InLaSe2 (No. 166) by r²SCAN → lowest optical phonon frequency at Γ (imaginary shown as negative) 40.76 cm⁻¹